Simulation summary

Experimentally, HgS (phase not stated) has an ionisation energy of 5.9 eV (photoelectric threshold). hybrid DFT (HSE06) predicts that the (110) surface of β-HgS (F-43m) (10.4 Å film) has an ionization potential of 6.05 eV.